First-principles data

We ran r2SCAN+rVV10 on a surface Si atom (bonded to 4 Co and 2 Si, and to Zr of the adsorbate; 1.5 Å below the adsorbate-free surface's top heavy atom) beside reacted ZrCl4 (split into Cl3Zr (on Co and Si) and Cl (on Co and Si)) on (111)-oriented CoSi2 with a bare surface ending in the atomic planes Si, Co, Si (coverage 0.91 × 10¹⁴ cm⁻²) (remark: other products may be lower) and found that its shortest Si-Co bond distance is 2.24 Å, its Si-Co bond length (max) is 2.30 Å, its Si–Si bond length is 2.56 Å and its substrate–adsorbate bond distance d(Si–Zr) is 3.07 Å.